Computed values

the reaction Ti(CH3C(CH3)O)* → Ti* + CH3C(CH3)O* on Si-terminated C54-TiSi2(111)
functional: rev-vdW-DF2
remark: the barrier may be too low, as DFT didn't follow the whole path
r(Ti···O) of the scissile bond in the transition structure: 2.98 angstrom
imaginary frequency of the transition state (magnitude, rigid slab): 17 cm⁻¹
net Bader charge of the adsorbate at the transition state: -0.11 e
ZPVE correction to the forward barrier height: -0.03 eV

reaction Ti(CH3CH(CH3)O)2* → Ti(CH3CH(CH3)O)* + CH3CH(CH3)O* on Al-terminated γ-TiAl(110)
functional: rev-vdW-DF2
r(Ti···O) of the scissile bond in the transition structure: 2.85 angstrom
imaginary frequency of the transition state (magnitude, rigid slab): 106 cm⁻¹
net Bader charge of the adsorbate at the transition state: -0.46 e
ZPVE correction to the forward barrier height: -0.02 eV